1. TiIrO4 (titanium iridium oxide) [No. 47], +2% uniaxial strain along [010], other dimensions held: PBE density of states within about 0.4 eV of the Fermi level 0.293 states/eV per atom, energy relative to the unstrained cell 5.947 meV/atom, uniaxial stress, positive in tension 8.846 GPa